According to LAK on r2SCAN geometries, Ge (Fd-3m) with Bi on 3.12% of the Ge sites (1.4×10²¹ cm⁻³) (periodic array of neutral dopants, at the undoped r2SCAN lattice, no spin-orbit coupling, conduction band edge taken at L) (remark: the same calculation in HSE06 missed its lab check) has a Burstein–Moss shift of the undoped host at the same electron concentration in the rigid-band approximation of 0.486 eV, a rigid-band electron optical effective mass of the undoped host at equal carrier density of 0.215 mₑ and an unscreened free-carrier plasma energy from rigid filling of the undoped host's conduction bands to the same electron concentration of 2.96 eV.
At the LAK on r2SCAN geometries level, Zr-doped In2O3 (Ia-3, 9.5×10²⁰ cm⁻³, 3.12% of In sites substituted) (periodic array of neutral dopants, site beside 6 O, at the undoped r2SCAN lattice, site symmetry 2, no spin-orbit coupling) (remark: the same calculation in HSE06 missed its lab check; another form is close in energy, and other methods may prefer it) shows a Burstein–Moss shift of the undoped host at the same electron concentration in the rigid-band approximation of 1.184 eV, a rigid-band electron optical effective mass of the undoped host at equal carrier density of 0.392 mₑ and an unscreened free-carrier plasma energy from rigid filling of the undoped host's conduction bands to the same electron concentration of 1.83 eV.
At the HSE06 on r2SCAN geometries level, InGaZnO4 (R3m) with Si on 25% of the Zn sites (3.1×10²¹ cm⁻³) (crystal with Ga and Zn in separate layers, periodic array of neutral dopants, at the undoped r2SCAN lattice, no spin-orbit coupling) (remark: this method missed its lab check) shows a Burstein–Moss shift of the undoped host at the same electron concentration in the rigid-band approximation of 2.753 eV, a rigid-band electron optical effective mass of the undoped host at equal carrier density of 0.764 mₑ and an unscreened free-carrier plasma energy from rigid filling of the undoped host's conduction bands to the same electron concentration of 3.33 eV.
According to TASK on r2SCAN geometries, InGaZnO4 (R3m) with Si on 11.1% of the Zn sites (1.4×10²¹ cm⁻³) (crystal with Ga and Zn in separate layers, periodic array of neutral dopants, at the undoped r2SCAN lattice, no spin-orbit coupling) (remark: the same calculation in HSE06 missed its lab check) has a Burstein–Moss shift of the undoped host at the same electron concentration in the rigid-band approximation of 1.798 eV, a rigid-band electron optical effective mass of the undoped host at equal carrier density of 0.639 mₑ and an unscreened free-carrier plasma energy from rigid filling of the undoped host's conduction bands to the same electron concentration of 2.43 eV.
According to TASK on r2SCAN geometries, GaAs (F-43m) with Se on 1.56% of the As sites (3.4×10²⁰ cm⁻³) (periodic array of neutral dopants, at the undoped r2SCAN lattice, no spin-orbit coupling) (remark: the same calculation in HSE06 missed its lab check; the sampled k-points may miss some valleys) has a blue shift of the absorption edge of the undoped host at the same electron concentration in jellium of 0.584 eV, an optical mass m_opt with the donors replaced by host atoms and jellium at the same free-electron count of 0.188 mₑ and an unscreened plasma frequency of the undoped host with the same number of electrons in a jellium background of 1.59 eV.
At the LAK on r2SCAN geometries level, GaAs:Te (F-43m, N_Te = 8.1×10²⁰ cm⁻³, 3.7% of As sites) (periodic array of neutral dopants, at the undoped r2SCAN lattice, no spin-orbit coupling) (remark: the same calculation in HSE06 missed its lab check) shows a Burstein–Moss shift of the undoped host at the same electron concentration in the rigid-band approximation of 0.661 eV, a rigid-band electron optical effective mass of the undoped host at equal carrier density of 0.217 mₑ and an unscreened free-carrier plasma energy from rigid filling of the undoped host's conduction bands to the same electron concentration of 2.27 eV.
At the r2SCAN level, Be-substituted GaAs (F-43m, Ga-site dopant fraction 6.25%, dopant concentration 1.4×10²¹ cm⁻³) (periodic array of neutral dopants, at the undoped r2SCAN lattice, no spin-orbit coupling) (remark: the same calculation in HSE06 missed its lab check) shows a blue shift of the absorption edge of 0.708 eV, a hole conductivity effective mass of 0.445 mₑ and a plasma energy Ep without background dielectric screening of 2.06 eV.
According to LAK on r2SCAN geometries, S-substituted InAs (F-43m, As-site dopant fraction 6.25%, dopant concentration 1.1×10²¹ cm⁻³) (periodic array of neutral dopants, at the undoped r2SCAN+rVV10 lattice, no spin-orbit coupling) (remark: the same calculation in HSE06 missed its lab check) has a Burstein–Moss shift of the undoped host at the same electron concentration in the rigid-band approximation of 1.425 eV, a rigid-band electron optical effective mass of the undoped host at equal carrier density of 0.270 mₑ and an unscreened free-carrier plasma energy from rigid filling of the undoped host's conduction bands to the same electron concentration of 2.38 eV.
At the LAK on r2SCAN geometries level, InAs (F-43m) with Be on 6.25% of the In sites (1.1×10²¹ cm⁻³) (periodic array of neutral dopants, at the undoped r2SCAN+rVV10 lattice, no spin-orbit coupling) (remark: the same calculation in HSE06 missed its lab check) shows an absorption-edge blueshift of the pristine host in the rigid-band approximation (RBA) at equivalent hole doping of 0.534 eV, a rigid-band optical mass of the undoped host at the same hole density of 0.516 mₑ and an unscreened plasmon energy of the undoped host at matched hole density in the rigid-band approximation (RBA) of 1.72 eV.
At the TASK on r2SCAN geometries level, InGaZnO4 (space group R3m) doped with 3.1×10²¹ cm⁻³ Y on 25% of the Zn sites (crystal with Ga and Zn in separate layers, periodic array of neutral dopants, at the undoped r2SCAN lattice, no spin-orbit coupling) (remark: the same calculation in HSE06 missed its lab check) shows a Burstein–Moss shift of the undoped host at the same electron concentration in the rigid-band approximation of 1.906 eV, a rigid-band electron optical effective mass of the undoped host at equal carrier density of 0.655 mₑ and an unscreened free-carrier plasma energy from rigid filling of the undoped host's conduction bands to the same electron concentration of 2.54 eV.
At the HSE06 on r2SCAN geometries level, InAs:Sn (F-43m, N_Sn = 5.6×10²⁰ cm⁻³, 3.12% of In sites) (periodic array of neutral dopants, at the undoped r2SCAN+rVV10 lattice, no spin-orbit coupling) (remark: this method missed its lab check; the sampled k-points may miss some valleys) shows a blue shift of the absorption edge of the undoped host at the same electron concentration in jellium of 1.449 eV, an optical mass m_opt with the donors replaced by host atoms and jellium at the same free-electron count of 0.228 mₑ and an unscreened plasma frequency of the undoped host with the same number of electrons in a jellium background of 1.83 eV.
According to r2SCAN, Ge (Fd-3m) with In on 0.463% of the Ge sites (2.0×10²⁰ cm⁻³) (periodic array of neutral dopants, at the undoped r2SCAN lattice, no spin-orbit coupling, conduction band edge taken at L) (remark: the same calculation in HSE06 missed its lab check) has an absorption-edge blueshift of the pristine host in the rigid-band approximation (RBA) at equivalent hole doping of 0.346 eV, a rigid-band optical mass of the undoped host at the same hole density of 0.260 mₑ and an unscreened plasmon energy of the undoped host at matched hole density in the rigid-band approximation (RBA) of 1.04 eV.
According to TASK on r2SCAN geometries, GaN:Zn (P63mc, [Zn] = 1.2×10²¹ cm⁻³, 2.78% of Ga sites) (periodic array of neutral dopants, at the undoped r2SCAN lattice, no spin-orbit coupling) (remark: the same calculation in HSE06 missed its lab check) has an absorption-edge blueshift of the pristine host in the rigid-band approximation (RBA) at equivalent hole doping of 0.279 eV, a rigid-band optical mass of the undoped host at the same hole density of 1.40 mₑ and an unscreened plasmon energy of the undoped host at matched hole density in the rigid-band approximation (RBA) of 1.10 eV.
At the LAK on r2SCAN geometries level, InGaZnO4 (space group R3m) doped with 3.1×10²¹ cm⁻³ Si on 25% of the Ga sites (crystal with Ga and Zn in separate layers, periodic array of neutral dopants, at the undoped r2SCAN lattice, no spin-orbit coupling) (remark: the same calculation in HSE06 missed its lab check) shows a Burstein–Moss shift of the undoped host at the same electron concentration in the rigid-band approximation of 1.960 eV, a rigid-band electron optical effective mass of the undoped host at equal carrier density of 0.646 mₑ and an unscreened free-carrier plasma energy from rigid filling of the undoped host's conduction bands to the same electron concentration of 2.56 eV.
At the LAK on r2SCAN geometries level, Ge:B (Fd-3m, [B] = 8.1×10²⁰ cm⁻³, 1.85% of Ge sites) (periodic array of neutral dopants, at the undoped r2SCAN lattice, no spin-orbit coupling, conduction band edge taken at L) (remark: the same calculation in HSE06 missed its lab check) shows an absorption-edge blueshift of the pristine host in the rigid-band approximation (RBA) at equivalent hole doping of 0.660 eV, a rigid-band optical mass of the undoped host at the same hole density of 0.303 mₑ and an unscreened plasmon energy of the undoped host at matched hole density in the rigid-band approximation (RBA) of 1.92 eV.
At the LAK on r2SCAN geometries level, InP:C (F-43m, N_C = 3.1×10²⁰ cm⁻³, 1.56% of P sites) (periodic array of neutral dopants, at the undoped r2SCAN+rVV10 lattice, no spin-orbit coupling) (remark: the same calculation in HSE06 missed its lab check) shows a blue shift of the absorption edge of 0.137 eV, a hole conductivity effective mass of 0.550 mₑ and a plasma energy Ep without background dielectric screening of 0.877 eV.